{"formula": "hexagonal Mg₂Ru₅Sn₃", "sg": "P6₃/mmc", "xc": "DFT-r2SCAN", "density ρ [g/cm^3]": 9.26, "decomposition energy ΔEd (compound minus competing phases) [meV atom⁻¹]": 126, "atomisation energy per atom [eV atom⁻¹]": 4.50, "D(EF) [per eV per atom]": 0.75}
{"formula": "KMgCl3", "sg": "P4/mbm", "xc": "DFT-r2SCAN", "atomic volume [Å^3/atom]": 24.1}